formula; system; theory; remark; result
amorphous In-Zn oxide (In:Zn = 1:2); Zn atom (bonded to 4 O at 1.89 to 2.05 Å), defect-free, quenched sample 5; LAK on r2SCAN geometries; "such values missed their lab check; a learned potential made the glass"; C_Q(⁶⁷Zn) -22.2 MHz
amorphous gallium-zinc oxide (1:2 Ga:Zn); Zn atom (bonded to 4 O at 1.89 to 2.00 Å), quenched, defect-free, sample ID 7; LAK on r2SCAN geometries; "such values missed their lab check; a learned potential made the glass"; C_Q(⁶⁷Zn) -9.5 MHz
amorphous Ga-Zn oxide (Ga:Zn = 1:5); "Zn atom (bonded to 3 O; to 4 O without the defect; 3.96 Å from the defect) at interstitial H (charge -1; as a hydroxyl; nearest metals Zn at 2.4 Å, Zn at 2.5 Å, Zn at 2.5 Å, Zn at 2.6 Å and Ga at 2.8 Å)"; r2SCAN meta-GGA; "such values missed their lab check; a learned potential made the glass; metals trap two of the electrons, and in HSE06 such forms are almost never as stable as charge +1; includes a lasting rearrangement of the glass"; "C_Q(⁶⁷Zn) 48.7 MHz; quadrupole asymmetry parameter η 0.27"
amorphous Ga-Zn oxide (Ga:Zn = 1:1); "Zn atom (bonded to 4 O; 2.23 Å from the defect) at interstitial H (charge -1; as a hydroxyl; nearest metals Zn at 2.2 Å, Ga at 2.5 Å, Zn at 2.5 Å, Zn at 2.7 Å and Ga at 3.0 Å)"; HSE06 on r2SCAN geometries; "such values missed their lab check; a learned potential made the glass; metals trap two of the electrons"; C_Q(⁶⁷Zn) 18.8 MHz